DFT results

crystal & system & theory & remark & ΔE$_{B}$(O 1s, initial state) with respect to the pristine-film O average [eV] & O 1s binding energy shift in the initial-state approximation, relative to the same atom without the defect [eV] \\
\hline
amorphous InGaZnO4 (cooled at 3 K/ps) & O atom (bonded to 3 In and 1 Zn; 3.40 Å from the defect) at an O vacancy holding two H (charge +2; as one H on metal and a hydroxyl; the missing O was bonded to 1 In, 1 Ga and 2 Zn; nearest metals Ga at 1.9 Å, Zn at 2.1 Å, Zn at 2.5 Å, In at 2.6 Å and Ga at 3.5 Å) & r²SCAN & not checked against measurements; a learned potential made the glass; includes a lasting rearrangement of the glass; without the cell's charged background, about 0.2 eV higher per unit of positive charge; with the core hole its sign may differ & 0.20 & 0.37 \\